First-principles data

HSE06 hybrid DFT predicts that SrCaB5O9Cl·H2O (P1) has a valence-band N_v*K* at the HSE06 level of 1.9, a smallest eigenvalue of the HSE06 hole effective mass tensor of 1.83 mₑ, a largest principal hole effective mass (HSE06) of 44.3 mₑ, a minimum vertical separation between the two highest valence bands near the VBM (HSE06) of 0.19 eV, an assured N_v*K* for holes (HSE06) of 1.8 and an assured DOS mass m_d* for holes from HSE06 of 4.43 mₑ. HSE06 hybrid DFT predicts that Cu2MgSiS4 (Pmn21) has a valence-band N_v*K* at the HSE06 level of 1.3, a smallest eigenvalue of the HSE06 hole effective mass tensor of 0.53 mₑ, a largest principal hole effective mass (HSE06) of 2.82 mₑ, a minimum vertical separation between the two highest valence bands near the VBM (HSE06) of 0.14 eV, an assured N_v*K* for holes (HSE06) of 1.3 and an assured DOS mass m_d* for holes from HSE06 of 1.31 mₑ. HSE06 hybrid DFT gives CuIn3P2Te2 (P-4m2) a valence-band N_v*K* at the HSE06 level of 0.8, a smallest eigenvalue of the HSE06 hole effective mass tensor of 0.27 mₑ, a largest principal hole effective mass (HSE06) of 0.79 mₑ, a minimum vertical separation between the two highest valence bands near the VBM (HSE06) of 0.16 eV, an assured N_v*K* for holes (HSE06) of 0.8 and an assured DOS mass m_d* for holes from HSE06 of 0.30 mₑ. HSE06 hybrid DFT predicts that AgHg2GaSe4 (I-42m) has a valence-band N_v*K* at the HSE06 level of 1.0, a smallest eigenvalue of the HSE06 hole effective mass tensor of 0.69 mₑ, a largest principal hole effective mass (HSE06) of 0.90 mₑ, a minimum vertical separation between the two highest valence bands near the VBM (HSE06) of 0.05 eV, an assured N_v*K* for holes (HSE06) of 1.0 and an assured DOS mass m_d* for holes from HSE06 of 0.82 mₑ.